With WC, we obtain for a (100)-cut slab of NbSiAs (roughly 10 Å in thickness, outermost As sites occupied by Ga) a work function of 4.24 eV.